DFT results

Q: What does DFT (r2SCAN) give for the potassium sodium rhodium hydride KNaRhH5 (No. 25)?
A: The maximum zone-center phonon frequency without the nonanalytic correction is 1882 cm-1.

Q: What does DFT (r2SCAN) give for the Li-Ir-Al compound Li3IrAl2 (No. 160)?
A: The maximum zone-center phonon frequency without the nonanalytic correction is 508 cm-1, the lowest optical phonon frequency is 63 cm-1 and the rms vibrational wavenumber is 294 cm-1.

Q: What does DFT (r2SCAN) give for the thorium cobalt hydride ThCoH5 (No. 155)?
A: The maximum zone-center phonon frequency without the nonanalytic correction is 1830 cm-1, the lowest optical phonon frequency is 44 cm-1 and the in-phase vibration frequency of H and its periodic replicas is 1222 cm-1.

Task: estimate the DFT (r2SCAN) result for the scandium iridium gallium boride Sc2Ir5GaB2 (No. 127).
Answer: maximum zone-center phonon frequency without the nonanalytic correction 573 cm-1, lowest optical phonon frequency 80 cm-1 and in-phase vibration frequency of Sc and its periodic replicas 230 cm-1

Task: estimate the DFT (r2SCAN) result for the titanium tantalum hydride TiTaH4 (No. 59).
Answer: maximum zone-center phonon frequency without the nonanalytic correction 1434 cm-1, lowest optical phonon frequency 94 cm-1 and in-phase vibration frequency of H and its periodic replicas 1266 cm-1

Q: What does DFT (r2SCAN) give for the nickel silicide NiSi6 (No. 164)?
A: The maximum zone-center phonon frequency without the nonanalytic correction is 507 cm-1, the lowest optical phonon frequency is 44 cm-1 and the rms vibrational wavenumber is 311 cm-1.

Task: estimate the DFT (r2SCAN) result for the lithium silver aluminum fluoride LiAg2AlF6 (No. 225).
Answer: maximum zone-center phonon frequency without the nonanalytic correction 588 cm-1

Q: What does DFT (r2SCAN) give for the La-Rh-In compound LaRhIn5 (No. 123)?
A: The maximum zone-center phonon frequency without the nonanalytic correction is 179 cm-1, the lowest optical phonon frequency is 64 cm-1 and the in-phase vibration frequency of La and its periodic replicas is 118 cm-1.

Task: estimate the DFT (r2SCAN) result for the zinc rhenium oxide ZnRe2O8 (No. 164).
Answer: maximum zone-center phonon frequency without the nonanalytic correction 1047 cm-1, frequency of the most intense Raman mode in the 700–1400 cm⁻¹ range 1047 cm-1, Raman efficiency of the most intense line between 700 and 1400 cm⁻¹ 304.9 10⁻⁹ per cm and steradian, total Raman dS/dΩ (non-LO modes, 700–1400 cm⁻¹) 440.9 10⁻⁹ per cm and steradian and integrated intensity of the strongest Raman peak between 700 and 1400 cm⁻¹ relative to the whole spectrum 46 %

Task: estimate the r2SCAN+rVV10 result for Cs2SiH2Cl4 (I4/mmm).
Answer: maximum zone-center phonon frequency without the nonanalytic correction 2210 cm-1, frequency of the most intense Raman mode in the 120–400 cm⁻¹ range 249 cm-1, Raman efficiency of the most intense line between 120 and 400 cm⁻¹ 56.2 10⁻⁹ per cm and steradian, total Raman dS/dΩ (non-LO modes, 120–400 cm⁻¹) 84.7 10⁻⁹ per cm and steradian and integrated intensity of the strongest Raman peak between 120 and 400 cm⁻¹ relative to the whole spectrum 25 %

Task: estimate the DFT (r2SCAN) result for BrLiO3 (No. 173).
Answer: maximum zone-center phonon frequency without the nonanalytic correction 834 cm-1, frequency of the most intense Raman mode in the 120–400 cm⁻¹ range 371 cm-1, Raman efficiency of the most intense line between 120 and 400 cm⁻¹ 115.9 10⁻⁹ per cm and steradian, total Raman dS/dΩ (non-LO modes, 120–400 cm⁻¹) 314.3 10⁻⁹ per cm and steradian and integrated intensity of the strongest Raman peak between 120 and 400 cm⁻¹ relative to the whole spectrum 14 %

Q: What does r2SCAN+rVV10 give for SrAs3 (C2/m)?
A: The maximum zone-center phonon frequency without the nonanalytic correction is 251 cm-1, the lowest optical phonon frequency is 50 cm-1 and the in-phase vibration frequency of Sr and its periodic replicas is 113 cm-1.